DFT results

Crystal & Space group & Functional & Density of states within about 0.4 eV of the Fermi energy [states/eV per atom] \\
\hline
La5Nb2O12 & C2/m & r²SCAN & 0.108 \\